4H-SiC, B on the Si site, at the h site of Si, total magnetic moment 1 μ_B for q = 0 and 0 μ_B for q = -1 by HSE06 hybrid DFT -> (0/−) CTL above the VBM 0.30 eV, (0/−) CTL below the CBM 2.84 eV [experiment: SiC (4H, P63mc): defect level above the valence band = 647 meV, or 0.647 eV (for B, acceptor, cubic site, photoluminescence)]